First-principles data

Compound; Space group; System; experimental value; Method; Remark; Result
intermetallic SrMgPd2Zn2; P-3m1, No. 164; -; -; HSE06; -; electronic DOS in a window of about ±0.2 eV centered on the Fermi energy 0.359 states/eV per atom
GaAl3As2Bi2; Cm, No. 8; -; -; r²SCAN; -; mean atomic volume 27.2 A^3/atom
intermetallic Cu2AgAu; P2/m, No. 10; -; -; HSE06; -; "electronic DOS in a window of about ±0.2 eV centered on the Fermi energy 0.225 states/eV per atom; average band velocity magnitude at EF 11.72 10⁵ m/s"
magnesium niobium oxide (Mg5NbO6); C2/m, No. 12; -; -; r²SCAN; doubtful: a missing or small moment may come from starting with too little spin, or none; heat of formation -2.49 eV/atom
Ge5SSe3Te; R3m, No. 160; biaxially strained by +0.5% in the (0001) plane; -; HSE06; -; "calculated Eg (direct) 0.854 eV; strain energy per atom 0.356 meV/atom; direction-averaged in-plane stress σip (positive for tension) 0.489 GPa"
ordered PbSe0.5S0.5; C2/m, No. 12; -; -; optB86b-vdW; doubtful; hole effective mass mh* harmonically averaged over directions 0.128 m_e
KAuO2; Cmcm; -1.5% biaxial strain in the (001) plane; -; PBEsol; -; "strain energy per atom 1.779 meV/atom; direction-averaged in-plane stress σip (positive for tension) -1.016 GPa"
ε-Ti2N; P42/mnm, No. 136; +0.75% strain applied along the [110] axis; -; PBEsol; -; "electronic DOS in a window of about ±0.2 eV centered on the Fermi energy 0.485 states/eV per atom; strain energy per atom 0.823 meV/atom; uniaxial stress (+ tensile, − compressive) 2.877 GPa"
ordered CdSe0.5Te0.5; R3m, No. 160; -; -; CHGNet 0.3.0+D3(BJ) (machine-learned potential); -; mean atomic volume 31.4 A^3/atom
ordered Sn0.5Ge0.5Se2; C2/m, No. 12; biaxially strained by -0.75% in the (100) plane; -; rVV10; -; lowest optical-branch frequency at the BZ center (negative for an imaginary mode) 54.22 cm-1
silver lanthanum indium silicide (Ag2LaInSi); I4mm, No. 107; -; -; PET-OMat-S (machine-learned potential); -; bulk modulus B 74 GPa
intermetallic PtAg; Fddd, No. 70; -; -; EAM (force field); -; mean atomic volume 15.2 A^3/atom
cadmium zinc sulfide (Cd2ZnS3); P63mc, No. 186; -; -; PBEsol; -; heat of formation -0.68 eV/atom
intermetallic LaHf2In3; P4/mmm, No. 123; -; -; PET-OMat-S (machine-learned potential); doubtful: the cell is unstable against strain in DFT; "single-crystal elastic constant C11 58.63 GPa; single-crystal elastic constant C12 99.98 GPa; single-crystal elastic constant C13 55.19 GPa; single-crystal elastic constant C33 92.35 GPa; single-crystal elastic constant C44 37.74 GPa"
spinel ZnGa2O4; Fd-3m, No. 227; -; -; rVV10; -; mean atomic volume 11.0 A^3/atom
VGaF3; Pm-3m; -; -; HSE06; -; "density 4.141 g cm⁻³; mean distance to the closest neighbouring atom 2.244 Å; lattice parameter along the a axis 4.146 Å; ⟨dNN⟩ (Ga site, 12-fold coordination) 2.931 Å"
Cd4HgSeTe4; R3m; -; -; PET-OMat-S (machine-learned potential); -; mean atomic volume 35.1 A^3/atom
SrPbCdO2Cl2; Cm, No. 8; -; -; DD-r2SCANH; -; calculated bandgap energy 5.03 eV
indium aluminum gallium selenide (In2AlGaSe6); P1, No. 1; at a pressure of 2 GPa; -; PET-OMAD-S+D3(BJ) (machine-learned potential); -; mean atomic volume 23.8 A^3/atom
cuprite Cu2O; -; -; band gap = 2.2 eV (direct); r2SCAN+rVV10; -; calculated bandgap energy 0.81 eV
In4AsPSb2; I-4, No. 82; -; -; PBEsol; -; "longitudinal wave speed cL in a polycrystal 3.884 km s⁻¹; S-wave velocity of the polycrystalline material 2.097 km s⁻¹; Debye temperature derived from elastic moduli 223.2 K"
CaLi2SiSTe3; Cm; -; -; PBEsol; -; electron effective mass 0.37 m_e
magnesium titanium fluoride (MgTiF6); R-3, No. 148; -; -; revPBE0+SOC; -; calculated Eg (direct) 7.657 eV
TiSi3C4; P3m1; +2.4% uniaxial strain along [1-100]; -; GAM; -; "strain energy per atom 7.253 meV/atom; uniaxial stress (+ tensile, − compressive) 9.089 GPa"
Cd4MgSeTe4; I-4m2, No. 119; -; -; LDA; -; mean atomic volume 31.8 A^3/atom
Cd3In2O6; R3m; on the lattice of Mg3In2O6; -; HSE06; -; "mean distance to the closest neighbouring atom 2.045 Å; ⟨dNN⟩ (Cd site, 4-fold coordination) 2.063 Å"
intermetallic Sc5Co4Pt; P4/mmm, No. 123; -; -; PBEsol+DMFT; -; calculated bandgap energy 0.00 eV
rock-salt LaO; Fm-3m; +1.5% biaxial strain in the (001) plane; -; PBEsol; -; "ab-plane ρ × λ 8.785 10⁻¹⁶ Ω m²; ρλ along the c-axis 8.430 10⁻¹⁶ Ω m²; strain energy per atom 6.782 meV/atom; direction-averaged in-plane stress σip (positive for tension) 4.200 GPa"
Cu2ZnCl4; P-42m; -; -; MS-B86bl; -; mean atomic volume 22.7 A^3/atom
PdPt2TeS5; Cm, No. 8; -; -; HSE06+D3(BJ); -; calculated bandgap energy 0.28 eV
YHSe2; P21/m, No. 11; -; -; GLLB-SC; -; electron effective mass 1.13 m_e
palladium nickel copper silicide (PdNiCuSi); I-4m2, No. 119; -; -; r²SCAN; -; "electronic DOS in a window of about ±0.2 eV centered on the Fermi energy 0.419 states/eV per atom; average band velocity magnitude at EF 6.289 10⁵ m/s; unscreened plasma energy averaged over polarisation directions 6.916 eV; ωp (basal plane) 5.958 eV; ħω_p,c 8.515 eV; orientationally averaged ρλ figure of merit 8.595 10⁻¹⁶ Ω m²"